Cr2Ru5SiB2 [P4/mbm] by r²SCAN -> net magnetic moment μ 0.00 μB/atom
WCrCo2 [P4/mmm] by r²SCAN -> net magnetic moment μ 0.00 μB/atom
Ti2Cr [Cmcm] by r²SCAN -> net magnetic moment μ 0.00 μB/atom
KNpH2Br8 [P-1] by r²SCAN+rVV10 -> net magnetic moment μ 0.00 μB/atom
Cs3Ba2UTe6 [C2/m] by r²SCAN+rVV10 -> net magnetic moment μ 0.00 μB/atom
Li2NpTe3 [C2/m] by r²SCAN+rVV10 -> net magnetic moment μ 0.00 μB/atom
Ag3ReCl2F6 [C2/m] by r²SCAN -> net magnetic moment μ 0.00 μB/atom
WNiRh6 [C2/m] by r²SCAN -> net magnetic moment μ 0.09 μB/atom
Pa2O4F [R-3m] by r²SCAN -> net magnetic moment μ 0.14 μB/atom
Li3CeU3Se8 [R-3m] by r²SCAN+rVV10 -> net magnetic moment μ 0.60 μB/atom
Y6VBi2 [P-62m] by r²SCAN+rVV10 -> net magnetic moment μ 0.02 μB/atom
V5Co [Cmmm] by r²SCAN -> net magnetic moment μ 0.04 μB/atom